{"formula": "InCu₃", "sg": "I4/mmm", "xc": "r2SCAN", "imaginary part of the interband dielectric function at 3 eV": 11, "imaginary part of the interband dielectric function at 5 eV": 6.8}
{"formula": "VRbCsS₃", "sg": "C2/m", "xc": "r²SCAN+rVV10", "average net Bader charge per Cs atom [e]": 0.82, "average net Bader charge per Rb atom [e]": 0.83, "average net Bader charge per V atom [e]": 1.51, "average net Bader charge per S atom [e]": -1.05}
{"formula": "IrSrLiH₆", "sg": "F4̄3m", "xc": "r2SCAN", "computed direct gap Eg^dir [eV]": 3.79, "computed Eg (with SOC) [eV]": 3.49}
{"formula": "Ca₆Sr₆Ba", "sg": "P6/mmm", "xc": "r2SCAN", "minimum Ca–Ca interatomic distance [Å]": 3.83, "Sr–Ca nearest-neighbor distance [Å]": 3.97, "minimum Sr–Sr interatomic distance [Å]": 4.09, "Ba–Sr nearest-neighbor distance [Å]": 4.42}
{"formula": "Ga₂RhBa", "sg": "Pmmn", "xc": "r2SCAN", "real dielectric function ε1(633 nm)": -1.6, "imaginary dielectric function ε2(633 nm)": 11}
{"formula": "C₁₇H₁₉MnO₂", "sg": "P1̄", "xc": "r²SCAN+rVV10", "volume [Å³ per atom]": 8.6}
{"formula": "MnZnF₄", "sg": "Pnc2", "xc": "r²SCAN+U", "density-of-states mass of conduction electrons [m_e]": 0.49, "effective DOS Nc (T = 300 K) [cm⁻³]": 8.6e+18, "separation between the lowest conduction band and the next one of the same spin [eV]": 2.48, "effective mass of a hole (m*h) [m_e]": 14, "hole DOS mass mdh [m_e]": 16, "effective DOS Nv (T = 300 K) [cm⁻³]": 1.6e+21}
{"formula": "C₂₈H₃₀MnN₆O₈S₂", "sg": "P1̄", "xc": "r²SCAN+rVV10", "average net Bader charge per N atom [e]": -1.36, "average net Bader charge per H atom [e]": 0.14, "average net Bader charge per Mn atom [e]": 1.58, "average net Bader charge per C atom [e]": 0.42, "average net Bader charge per O atom [e]": -1.20, "average net Bader charge per S atom [e]": 0.14}
{"formula": "ZrIr3Al2", "sg": "P4/mmm", "xc": "r2SCAN", "ρλ figure of merit along the worst transport axis [×10⁻¹⁶ Ω m²]": 14.1}
{"formula": "CrF₄", "sg": "P2₁/c", "xc": "r²SCAN+U+rVV10", "mean Cr Bader volume [Å^3]": 6.5, "mean F Bader volume [Å^3]": 12.8}
{"formula": "Tl2Tb2HfS6", "sg": "C2/m", "xc": "r²SCAN+rVV10", "remark": "4f levels left out", "hull distance [meV/atom]": 20, "density ρ [g cm⁻³]": 6.21, "formation enthalpy with spin-orbit coupling [eV/atom]": -1.711}
{"formula": "Na₃I₂Br", "sg": "I4/mmm", "xc": "HSE06", "computed bandgap [eV]": 4.82}